{"compound": "clean Cu(111) surface", "system": "reaction C8H17S* + H2 → OctSH + H* at a full inhibitor layer of 1-octanethiol (bound by OctSH → C8H17S* + ½ H2; 6.1 per nm²), A = 1.48 nm² per cell", "method": "r2SCAN+rVV10", "H–S separation at the saddle point for the bond that forms [Å]": 1.62, "interatomic H–H distance at the TS for a bond that breaks [Å]": 1.11, "smallest of the 3 scissile sulfur–copper bond distances at the transition state [Å]": 2.28, "longest of the 3 scissile S–Cu bond lengths in the TS geometry [Å]": 2.94, "lower bound on the imaginary frequency of the transition state [cm-1]": 1095, "ZPE contribution to the energy of the transition state measured from the separated reactants [eV]": 0.02}